{"formula": "Al1 N1", "case": "Ge_{Al}-Ti_{Al} pair, charge +1, spin 1/2, about Cs symmetry, nucleus: Ge with 4 N at 1.86 to 1.89 Å, part of the defect, 3.24 Å from the atom with the most spin", "xc": "DFT-HSE06", "remark": "the isotropic part lacks core polarization", "isotropic ⁷³Ge hyperfine coupling a [MHz]": -19.0, "axial ⁷³Ge hyperfine coupling b (A∥ = a + 2b) [MHz]": -0.78}
{"formula": "clean tantalum (110) surface", "case": "ordered monolayer of the carboxylic acid C13H23F3O2 (R-COOH → RCOO* + ½ H2, R = 12,12,12-trifluorododecyl), Γ = 3.72 molecules nm⁻², 2/cell", "xc": "r2SCAN+rVV10 on rev-vdW-DF2 geometries", "remark": "not checked against measurements; a carboxylate has bent over, and binds through its carbon too", "reaction energy per molecule (from the uncoated surface and the gas, negative if favourable) [eV]": -4.90}
{"formula": "the reaction SiHCl3* → SiCl3* + H* on Si-terminated Mo3Si(110) precovered with 3.7 N(CH3)2 per nm²", "case": "1.35 nm² cell", "xc": "RPBE//rev-vdW-DF2", "remark": "the layer rearranges into a higher form than its reference, and a lower one may exist; the search may have missed a lower arrangement of the layer; the reactant is unbound in this method, so this means little", "activation barrier from the adsorbed reactant [eV]": 1.25}
{"formula": "amorphous GaZnO_x (Ga/Zn = 5/1)", "case": "O atom (bonded to 3 Ga at 1.84 to 1.97 Å), defect-free quenched configuration #6", "xc": "LAK on r2SCAN geometries", "remark": "such values missed their lab check; a learned potential made the glass", "quadrupole coupling C_Q of ¹⁷O [MHz]": 6.01}
{"formula": "ordered Hf0.5Zr0.5O2", "sg": "Pc", "case": "Al_{Zr}-Ta_{Hf} pair, polar orthorhombic phase, Hf and Zr in alternate (001) planes, charge -1, spin 1/2, about C1 symmetry, nucleus: Al with 5 O at 1.82 to 2.06 Å, part of the defect, 3.86 Å from the atom with the most spin", "xc": "r2SCAN on HSE06 geometries", "quadrupole coupling eQVzz/h of ²⁷Al [MHz]": 6.56, "net spin on the atom (in its Voronoi cell) [electrons]": 0.000}
{"formula": "the reaction Co(CO)3(NO)* → Co(CO)2(NO)* + CO* on Al/Co-terminated CoAl(110) precovered with 17.6 Co per nm²", "case": "0.91 nm² cell", "xc": "harmonic transition-state theory on r2SCAN+rVV10//rev-vdW-DF2", "remark": "the same calculation in rev-vdW-DF2 missed its lab check on clean surfaces' barriers; the energy of spin polarization is rev-vdW-DF2's; only an estimate, as no saddle converged; the slab's lower magnetic state isn't used; may be too fast, as any rise to the separated fragments isn't counted; further bonds break past the saddle", "log10 of the reaction probability per collision from the gas (300 °C)": 0.0}
{"formula": "acac adsorbed on Al/Cu-terminated θ-CuAl2(101)", "case": "acac: acetylacetonate", "xc": "rev-vdW-DF2", "net Bader charge on the adsorbate [e]": -1.02, "work function change on adsorption (one adsorbate per 1.41 nm²) [eV]": -0.88, "highest harmonic wavenumber of the adsorbate [cm-1]": 3120}
{"formula": "amorphous In-Ga oxide (In:Ga = 1:1)", "case": "Ga atom (bonded to 4 O; 3.97 Å from the defect) at an O vacancy with one H 2.4 Å away (charge -1; as H on metal; the missing O was bonded to 1 In and 2 Ga; the metals nearest to the vacant site are Ga at 1.3 Å, In at 1.9 Å, Ga at 2.2 Å, Ga at 3.6 Å and In at 3.6 Å)", "xc": "HSE06 on r2SCAN geometries", "remark": "such values missed their lab check; a learned potential made the glass; metals trap two of the electrons, and in HSE06 such forms are almost never as stable as charge +1", "quadrupole coupling C_Q of ⁷¹Ga [MHz]": -8.2}